Mg2CdZn2Se5 in Imm2, (100) surface, 6.2 Å film | r²SCAN | ionization potential: 6.03 eV
Al₃PAs₂ in Imm2, no. 44, (0 1 0) facet, 6.0 Å film | r²SCAN | ionization potential: 5.77 eV